First-principles data

crystal  space group  system  functional  remark  result
MgCu2SiS4  Pmn21  Ta substituting for Mg, 1 in 4  TASK  -  net spin moment of the cell 1 μB; largest spin moment on one atom 0.730 μB
NiRbC2N2Cl  I4/mmm  neutral Cl-on-N antisite defect, 28-atom cell  PBEsol+SOC  doubtful: the moment doesn't fit the electron count, so bands are partly filled on this k-mesh  net spin moment of the cell 3.722 μB; largest spin moment on one atom 1.424 μB; largest orbital moment on one atom, in size 0.100 μB
W3Se2Te4  P3m1  N substituting for Se (site 2 of 2), 1 in 8  DFT-LDA  doubtful: the moment doesn't fit the electron count, so bands are partly filled on this k-mesh  net spin moment of the cell 0.617 μB; largest spin moment on one atom 0.122 μB
BiNiY  I-4m2  neutral Ni-on-Bi antisite defect, under +2% of biaxial strain in the (001) plane, 24-atom cell  GGA-PBEsol  doubtful: the moment doesn't fit the electron count, so bands are partly filled on this k-mesh  net spin moment of the cell 0.834 μB; largest spin moment on one atom 0.429 μB
CuSrLiF6  P312  neutral vacant F site, 27-atom cell  r²SCAN+rVV10  -  net spin moment of the cell 5 μB; largest spin moment on one atom 1.240 μB
tugtupite (AlBeNa4Si4O12Cl)  -  neutral vacant Si site, 46-atom cell  HLE17  doubtful  net spin moment of the cell 0.000 μB; largest spin moment on one atom 0.770 μB
NiMnF6  R-3  neutral vacant Ni site, 32-atom cell  r²SCAN+rVV10  -  net spin moment of the cell 18.07 μB; largest spin moment on one atom 2.629 μB
Ba2GeSe4  P2_1/m  P substitutional on Se (site 2 of 3), 1 in 16  r²SCAN  -  net spin moment of the cell 0.999 μB; largest spin moment on one atom 0.335 μB
lanthanum yttrium oxide (LaYO3)  P3m1  neutral vacant La site, 30-atom cell  GGA-PBEsol  -  net spin moment of the cell 2.999 μB; largest spin moment on one atom 0.239 μB
BFO (BiFeO3)  R-3  Zn substitutional on Bi, 1 in 8  r²SCAN  -  net spin moment of the cell 0.996 μB; largest spin moment on one atom 4.035 μB
HfAuAl  F-43m  neutral Al-on-Au antisite, 48-atom cell  TASK  doubtful: the moment doesn't fit the electron count, so bands are partly filled on this k-mesh  net spin moment of the cell 1.25 μB; largest spin moment on one atom 0.097 μB
TiZr2Ba3O9  P-3m1  Gd substitutional on Ba (site 2 of 2), 1 in 9  HSE  doubtful  net spin moment of the cell 6.75 μB; largest spin moment on one atom 6.960 μB